Computed values

Within r2SCAN meta-GGA, Co2 Cr1 Ti3 (Cmmm, no. 65) is found to have a shear elastic modulus of 72 GPa and an E of 183 GPa.
Within r2SCAN meta-GGA, the (111) face of C1 Sn1 Ti3 (Pm-3m, no. 221) is found to have a surface formation energy of 1.93 J m-2.
C1 In1 Sm3 (Pm-3m, no. 221) was studied in r2SCAN meta-GGA, where its bulk modulus B0 equals 74 GPa.
Within r2SCAN meta-GGA, Ge3 Th2 (Fmmm, no. 69) (without spin polarization) is found to have a formation energy from the elements of -0.76 eV atom⁻¹.
The Ca_Sc defect in In1 Sc1 Se2 (R-3m, no. 166) was studied in a hydrogen-like model (on r2SCAN+rVV10's band mass) (remark: a hydrogen-like estimate), where its acceptor level above the VBM equals 0.00 eV and its min(ET − EV, EC − ET) for the deepest defect level equals 0.00 eV.
V6CrGa (Pm-3) was studied in r2SCAN meta-GGA, where its shear elastic modulus equals 90 GPa and its E equals 230 GPa.
Within a fit to the RPA's screening (on r2SCAN's bands), Ag2 Ge1 Hg1 Se2 Te2 (C2, no. 5) is found to have a reciprocal screening length of 1.17 Å⁻¹.
Ge7 Hf24 O64 Zr1 (P-42m, no. 111) was studied in r2SCAN meta-GGA, where its volumetric mass density equals 9.41 g/cc, its decomposition energy (negative if stable) equals 21 meV per atom and its atomization energy per atom equals 7.18 eV atom⁻¹.
Within r2SCAN meta-GGA, As4 Ba1 Mn4 Na1 (P4/mmm, no. 123) is found to have a net spin moment of 0.00 μB/atom.
Within r2SCAN meta-GGA, As1 Fe1 Te1 (P2_1/c, no. 14) is found to have a net spin moment of 0.00 μB/atom.
Within r2SCAN meta-GGA, Zr2HgIn3 (Cmmm) is found to have a net spin moment of 0.00 μB/atom.
Cd1 S3 Zn2 (Cmc2_1, no. 36) was studied in HSE06 hybrid DFT, where its calculated lowest direct bandgap equals 2.95 eV and its calculated E_gap with SO coupling equals 2.93 eV.